First-principles data

NiZnTe in F-43m
functional: r²SCAN
lowest ω$_{opt}$(Γ) (< 0 if imaginary): 133.1 1/cm

LiRhS$_{2}$ in R-3m, No. 166
functional: PET-MAD-S 1.6 (machine-learned potential)
remark: without LO-TO splitting
highest phonon wavenumber at q = 0 (without LO–TO splitting): 326 1/cm